First-principles data

| Compound | Space group | Functional | Lattice vibrational free energy at 50 K [meV atom⁻¹] | Lattice vibrational free energy at 100 K [meV atom⁻¹] | Lattice vibrational free energy at 200 K [meV atom⁻¹] | Lattice vibrational free energy at 298 K [meV atom⁻¹] | Lattice vibrational free energy at 600 K [meV atom⁻¹] | Lattice vibrational free energy at 1000 K [meV atom⁻¹] |
|---|---|---|---|---|---|---|---|---|
| Sr2Hf7O16 | R-3 | r2SCAN | 64 | 62 | 53 | 36 | -53 | -227 |
| ordered Ge₀.₃₁₂₅Si₀.₆₈₇₅ | Cm, monoclinic | r2SCAN | 54 | 52 | 41 | 22 | -75 | -262 |
| alpha-germanium telluride | R3m, rhombohedral | r²SCAN+rVV10 | 18 | 11 | -17 | -58 | -226 | -509 |
| Mo₄GaLi₂Rb₃O₁₆ | I-42d, tetragonal | r2SCAN | 66 | 62 | 47 | 24 | -82 | -277 |
| K2HgCl4·H2O | Pbam | r2SCAN | 82 | 77 | 55 | 23 | -111 | -343 |
| CuS₃O₉ | Cc, monoclinic | r2SCAN | 90 | 88 | 76 | 58 | -29 | -195 |
| MnCuNaSe₂ | P3m1, trigonal | r2SCAN | 24 | 19 | -5 | -41 | -193 | -454 |
| GaFe₆Si | P4/mmm, tetragonal | r2SCAN | 41 | 40 | 28 | 5 | -104 | -307 |
| cadmium metaarsenate (CdAs₂O₆) | P-31m, trigonal | r2SCAN | 79 | 78 | 71 | 57 | -17 | -170 |
| chalcopyrite silver gallium selenide | - | r²SCAN+rVV10 | 24 | 18 | -8 | -45 | -203 | -471 |
| chalcostibite copper antimony disulfide | - | r²SCAN+rVV10 | 32 | 28 | 8 | -23 | -160 | -400 |
| K2Mn3V2O8(CO3) | P63/m | r²SCAN+U | 73 | 71 | 61 | 42 | -48 | -222 |
| Cu2InAlSe3S | P1 | r2SCAN | 32 | 27 | 6 | -25 | -163 | -405 |
| Ba2NdRuO6 | C2/m | r2SCAN | 51 | 48 | 34 | 11 | -99 | -301 |
| LaAg2O4 | C2/c | r2SCAN | 53 | 50 | 38 | 17 | -85 | -278 |
| NaGe2VO6 | C2/c | r²SCAN+U | 73 | 72 | 64 | 48 | -33 | -195 |